First-principles data

Task: estimate the HSE06 on r²SCAN+rVV10 geometries result for vacancy-compensated Gd-doped Pca2₁ HfO₂, Gd on 6.25% of cation sites and vacancies on 1.56% of O sites (fully relaxed, one Hf₃₀Gd₂O₆₃ SQS, uniform shift-across (SA) switching path through Pbcm, O passing through the cation planes) (remark: 4f levels left out).
Answer: calculated band gap (at the transition state) 4.84 eV

Q: What does r²SCAN+rVV10 give for wurtzite-structure AlN with 33.3% of its cation sites occupied by Y (unstressed, one Al₃₂Y₁₆N₄₈ SQS, uniform polarity inversion across the flat-layer hexagonal state)?
A: The volume per cation site (at the transition state) is 24.44 Å³, the c/a ratio (at the transition state) is 1.295 and the calculated band gap (at the transition state) is 1.86 eV.

Task: estimate the RPBE//rev-vdW-DF2 result for transfer of the cyclo-CH₂CHCHCHCHCH ligand from the Ru adatom of Ru(cyclo-CH₂CHCHCHCHCH)* to the Ru(10-11) surface (remark: this method puts whole depositions too far uphill).
Answer: reaction energy (each species adsorbed separately) -0.13 eV

Q: What does ωB97M-V//r²SCAN+rVV10 give for the reaction Zn* + HfCl4(g) → [1 Hf in Zn's place, with 2 Cl adsorbed]* + ZnCl2(g) at a top Zn atom (originally bonded to 3 O) on unmodified (10-10) surface of B4-type (wurtzite) ZnO (surface area of 1.34 nm² per cell) (remark: not checked against measurements)?
A: The reaction energy of the conversion is -3.15 eV.

Task: estimate the r²SCAN ΔSCF on r²SCAN+rVV10 geometries result for an N atom (bonded to N) of intact adsorbed N2O on amorphous Al2O3 with 7.2 F per nm² (coverage 0.90 per nm²) (remark: its lab check passed, but had no case like this; one small patch, and a learned potential made the glass; the surface is metastable, as it has a lower form; less sure, as electrons probably drifted into a level that the hole pulls down).
Answer: core-level N 1s binding energy (from the vacuum level of the adsorbate-free surface, calibrated to one measured line) 409.41 eV

Q: What does r²SCAN+rVV10 give for a Cl atom (bonded to Si of the surface) of reacted Cl2 (split into CH3Cl (with CH3 from the slab, with no bond to the surface) and Cl (on Si)) on amorphous SiO₂ with a surface Si-CH₃ density of 4.1 nm⁻² (adsorbed at a surface density of 0.69 × 10¹⁴ per cm²) (remark: one small patch, and a learned potential made the glass; other products may be lower)?
A: The bond length Cl-Si (to the surface) is 2.02 Å and the height above the adsorbate-free surface's top heavy atom is 0.4 Å.

Q: What does r2SCAN give for an In atom (bonded to 5 O; 3.51 Å from the defect) at interstitial H (charge -1; as a hydroxyl; nearest metals In at 2.4 Å, In at 2.6 Å, In at 2.6 Å, Ga at 2.7 Å and In at 3.0 Å) in amorphous In-Ga-Zn-O (In:Ga:Zn = 5:1:3) (remark: not checked against measurements; a learned potential made the glass; the structure isn't a minimum in HSE06; it may ionize in a larger cell; metals trap two of the electrons, and in HSE06 such forms are almost never as stable as charge +1; without the cell's charged background, about 0.2 eV higher per unit of positive charge; with the core hole its sign may differ)?
A: The initial-state In 1s binding-energy shift (relative to its element's mean in the defect-free film) is -0.12 eV and the initial-state In 1s binding-energy shift (relative to the same atom without the defect) is 0.07 eV.

Task: estimate the binary-encounter-Bethe (BEB) theory on Hartree-Fock orbitals with an ωB97M-V threshold result for gaseous BMe(OMe) (name: methoxo(methyl)boron) (remark: not checked against measurements).
Answer: peak total electron-impact ionization cross section 9.08 Å² and electron energy at the peak of the ionization cross section 78 eV

Task: estimate the LAK on r²SCAN geometries result for an In atom (bonded to 5 O; 3.89 Å from the defect) at interstitial H (charge -1; as H on metal; nearest metals In at 1.8 Å, Ga at 1.9 Å, Zn at 3.3 Å, In at 3.4 Å and In at 3.4 Å) in amorphous In-Ga-Zn-O (In:Ga:Zn = 2:2:1) (remark: such values missed their lab check, which had only other elements; a learned potential made the glass; usually not the lowest form at this charge; includes a lasting rearrangement of the glass).
Answer: quadrupole coupling C_Q of ¹¹⁵In 150 MHz

Task: estimate the PBEsol result for lithium incorporated on the ruthenium sublattice in B2 ruthenium aluminide (Pm-3m) (remark: not checked against measurements).
Answer: change in formation energy at a hydrostatic volume change of -1.5% 24 meV, change in formation energy at a hydrostatic volume change of +1.5% -33 meV, change in formation energy at -2% biaxial strain in the (001) plane 7 meV, change in formation energy at +2% biaxial strain in the (001) plane -65 meV, change in formation energy at -1% strain under uniaxial stress along [100] 4 meV and change in formation energy at +1% strain under uniaxial stress along [100] -10 meV

Q: What does r²SCAN ΔSCF on r²SCAN+rVV10 geometries give for a C atom (in CO; bonded to O, and to Si and Ge of the surface) of reacted CO (inserted into a surface Ge-Si bond) on dimerized (100) surface of Si₀.₅Ge₀.₅ with (2×1) periodicity and one hydrogen atom adsorbed on each dimer atom (adsorbed at a surface density of 0.82 × 10¹⁴ per cm²) (remark: not checked against measurements; one random arrangement of the alloy; other products may be lower; less sure, as electrons probably drifted into a level that the hole pulls down)?
A: The core-level C 1s binding-energy shift (relative to C bonded to O in gaseous CO) is -6.13 eV and the final-state (screening) part of the C 1s shift (relative to C bonded to O in gaseous CO) is -5.75 eV.

Task: estimate the r²SCAN+rVV10 result for the reaction Si-CH3 + H2O → Si-OH + CH4 of one molecule with one Si-CH3 bond in organosilicate glass (SiCOH) with CH3/Si = 1/3 (Si₃₀C₁₀O₅₅H₃₀ model) (transition state of attack on Si (linked to 3 O, 1 C) with C leaving (linked to 3 H, 1 Si, at 110°/111°/111° to the bond), for one representative linkage of 1.83 Å) (remark: the glass is a bond-switching model).
Answer: Bader charge of the attacked Si 3.20 e, Bader charge of the leaving C -0.66 e, Bader charge of the molecule's O -1.35 e and Bader charge of the transferred H 0.44 e